DFT results

Crystal & Symmetry & System & Method & Remark & Result \\
\hline
hydroxylated ($\bar{1}$11) face of monoclinic-phase ZrO$_{2}$ bearing 4.5 bridging OH groups per square nanometer & - & O atom (in C7H12NOZr; bonded to H and Zr, and to Zr of the surface) of the adsorbed product of the step O-Zr(C5H5)(NMe2)2* + H2O → O-Zr(C5H5)(NMe2)(OH)* + HNMe2 (earlier: ZrCp(NMe2)3 binds at O-H and loses NMe2 as HNMe2), adsorbate coverage of 0.75 per nm² & PBEsol ΔSCF on r2SCAN+rVV10 geometries & not checked against measurements; the product may have lower forms & core-level O 1s binding-energy shift (relative to O bonded to 2 H in gaseous H2O) -3.22 eV \\
water-induced Si–H scission in the Si model cluster Si(SiH$_{3}$)F$_{2}$-H under aqueous conditions & - & competing associative path, not the lowest found, 3 extra explicit waters, pure water & LC-ωPBE-D3(BJ)/SMD//B3LYP-D4 & this method missed its lab check & Gibbs energy barrier at 25 °C (largest rise from the reactants or any minimum reached first) 67.3 kJ/mol \\
gallium monoarsenide & F$\bar{4}$3m & pure shear stress on the (001) plane in the [110] direction & RPBE & - & true shear stress (at 1.4% shear strain) 0.68 GPa; true shear stress (at 3.5% shear strain) 1.70 GPa; true shear stress (at 7% shear strain) 3.34 GPa; true shear stress (at 10.5% shear strain) 4.86 GPa; true shear stress (at 14% shear strain) 6.20 GPa; true shear stress (at 17.5% shear strain) 7.26 GPa \\
short-circuited Ru(0001)/Pca2_1-Hf$_{0.5}$Zr$_{0.5}$O$_{2}$(111)/Ru(0001) heterostructure & - & 6 cation planes thick, ordered alloy, hcp Ru strained to fit the film, abrupt single-domain model, polarization counted from cubic fluorite, with 1/2 O added for each outermost cation at its top interface & LDA on r2SCAN+rVV10 geometries & not checked against measurements & difference between the polarities in the two interfaces' mean electron barrier (polarized up minus down) -0.02 eV; energy difference between the polarities (polarized up minus down) -0.52 J/m² \\
the reaction SiH2F2* → SiHF2* + H* on Si-terminated hexagonal MoSi2(10-11) & - & - & rev-vdW-DF2 & the saddle is mainly another motion than the bond's breaking & Si-H distance in the transition state (breaking bond) 1.51 Å; magnitude of the transition state's imaginary frequency (rigid slab) 46 cm-1; net Bader charge on the adsorbate in the transition state -0.06 e; zero-point correction to the forward barrier -0.02 eV \\
second TS in the aqueous In-O bond-breaking reaction between HCl and the In(OH)$_{2}$(H$_{2}$O)-OIn(OH)$_{2}$(H$_{2}$O) cluster model of In$_{2}$O$_{3}$ & - & 3 further explicit waters, etchant at 1 mol/L, its parts already together, a path on which the metal first binds the new group; at this point: In-O breaks and H transfer & ωB97M-V/SMD//B3LYP-D4 & - & In-O Wiberg bond order (bond to the leaving group) 0.09; intrinsic atomic orbital charge on the central In 1.45 e; intrinsic atomic orbital charge on the leaving O -0.92 e \\
reaction Rh(CH$_{2}$CHCH$_{2}$)$_{3}$(g) + Si$_{2}$H$_{6}$(g) → Rh(CH$_{2}$CHCH$_{2}$)$_{2}$(SiH$_{3}$)(g) + SiH$_{3}$CH$_{2}$CHCH$_{2}$(g) & - & - & PBE0-D3(BJ)//ωB97X-D3(BJ) & not checked against measurements & reaction enthalpy at 298 K -46.3 kJ/mol \\
In-Zn-O in the amorphous phase (In:Zn at. ratio 2:1) & - & O atom (bonded to 3 In; 3.66 Å from the defect) at an O vacancy holding two H (charge 0; as two H on metals; the missing O was bonded to 2 In and 2 Zn; nearest metals In at 2.1 Å, Zn at 2.2 Å, Zn at 2.3 Å, In at 2.3 Å and Zn at 3.3 Å) & DFT-r2SCAN & not checked against measurements; a learned potential made the glass; with the core hole its sign may differ & initial-state O 1s binding-energy shift (relative to its element's mean in the defect-free film) -0.18 eV; initial-state O 1s binding-energy shift (relative to the same atom without the defect) 0.03 eV \\